amorphous As2Se3, reaction As-As + HCl → As-Cl + H-As of one molecule with one As-As bond, at one 2.48 Å bond picked as typical, with the attacked As bonded to 2 Se and 1 As, and the leaving As to 2 Se and 1 As at angles of 97° and 102° to the bond, at the transition state | r²SCAN+rVV10 (remark: a learned potential made the glass; the attacked bond doesn't fully break) | imaginary wavenumber with the rest of the glass held still: 843 cm-1 | distance from the attacked As to the leaving As: 2.98 Å | distance from the attacked As to the molecule's Cl: 2.99 Å | distance from the molecule's Cl to the transferred H: 1.88 Å | distance from the leaving As to the transferred H: 1.87 Å
amorphous GeSe2, reaction Ge-Se + H2S → Ge-SH + H-Se of one molecule with one Ge-Se bond, at one 2.39 Å bond picked as typical, with the attacked Ge bonded to 4 Se, and the leaving Se to 1 Se and 1 Ge at an angle of 102° to the bond, at the transition state | r²SCAN+rVV10 (remark: a learned potential made the glass; the highest of 3 saddles) | imaginary wavenumber with the rest of the glass held still: 419 cm-1 | distance from the attacked Ge to the leaving Se: 3.63 Å | distance from the attacked Ge to the molecule's S: 2.34 Å | distance from the molecule's S to the transferred H: 1.40 Å | distance from the leaving Se to the transferred H: 2.28 Å